Calculations on ZrCl4 adsorbed on a full inhibitor layer of (dimethylamino)trimethylsilane (bound by SiMe3(NMe2) + H* → SiC3H9* + C2H7N; 2.8 per nm²), less one molecule per cell, on amorphous SiO2 film surface with an areal OH density of 4.1/nm² (A = 1.45 nm² per cell) with r2SCAN+rVV10 (remark: one patch of a glass that a learned potential made; the slab has a lower form) yield a closest approach of the molecule's Zr to any surface O atom of 2.39 angstrom, an elevation of the precursor's Zr above the highest non-hydrogen atom of the undisturbed layer of -0.4 angstrom and a total Bader charge of the adsorbed molecule of -0.05 e.